DFT results

AgFeV$_{2}$O$_{7}$ [No. 2] was studied in r2SCAN+U, where its net spin moment equals 0.0 Bohr magnetons per atom.
Y$_{3}$Sb$_{2}$Se [No. 71] was studied in r2SCAN, where its bulk modulus equals 69 GPa.